Calculated properties

crystal, system, theory, remark, Fermi level above the amorphous La2O3 VBM at which charge states +2 and 0 have equal formation energy [eV], Fermi level above the amorphous La2O3 VBM at which charge states +1 and 0 have equal formation energy [eV]
missing O atom near the interface of amorphous La2O3 with amorphous SiO2, "2-coordinated site (all Si) in amorphous SiO2, 3.3 Å away from interface 1", r²SCAN, one site in one model; one charge is only metastable; the same calculation in HSE06 missed its lab check, -0.03, -0.36